{"formula": "the reaction MoO2Cl2* + B* → MoO2Cl* + BCl* on Mo(111)", "xc": "rev-vdW-DF2", "remark": "the barrier may be too low, as DFT didn't follow the whole path", "transition-state Mo–Cl bond length for the bond being broken [Å]": 3.56, "Cl–B distance in the transition state, forming bond [Å]": 2.10, "abs(ν_imag) at the TS, rigid slab [cm⁻¹]": 75, "net Bader charge of the adsorbate at the transition state [e]": -2.61, "ΔE_ZPE‡ for the forward reaction [eV]": -0.02}